- GeAs2Te4 in R-3m, Mn substituting for Te (3-fold site), 1 in 16: r²SCAN+rVV10 (remark: doubtful: the moment doesn't fit the electron count, so bands are partly filled on this k-mesh) net μ_spin per cell 3.593 μB, maximum spin magnetic moment on a single atom 4.083 μB